Computed values

| formula | symmetry | system | functional | remark | result |
|---|---|---|---|---|---|
| rhombohedral LaAlO3 | R-3c | Bi on La's site | HSE06 | - | nearest-neighbour distance dNN of Bi (neighbour: O), charge 0 2.39 Å; Bi off-site displacement, q = 0 0.09 Å; nearest-neighbour distance dNN of Bi (neighbour: O), charge -1 2.45 Å; Bi off-site displacement, q = -1 0.01 Å; nearest-neighbour distance dNN of Bi (neighbour: O), charge -2 2.47 Å; Bi off-site displacement, q = -2 0.10 Å |
| LiNbO3-type lithium tantalate | - | Bi dopant on a Ta site (BiTa) | DD-RSH-CAM | this charge state isn't settled | nearest-neighbour distance dNN of Bi (neighbour: O), charge -2 2.20 Å; Bi off-site displacement, q = -2 0.06 Å |